Computed values

HSE run on H interstitial near the interface of a-SiO2 and the (-201) face of β-phase Ga2O3, 0.1 Å into the β-Ga2O3 from interface 2, bonded to 1 O at charge +1, bonded to 1 Ga at charge -1 (remark: one site in one model; one charge is only metastable; the H stays a proton, with its electrons on the stack's own atoms; this method missed its lab check) finished: transition level above valence band of β-Ga2O3 (+1/0) = 5.39 eV, transition level below conduction band of β-Ga2O3 (+1/0) = -1.20 eV, transition level above valence band of amorphous SiO2 (+1/0) = 5.76 eV, transition level below conduction band of amorphous SiO2 (+1/0) = 1.72 eV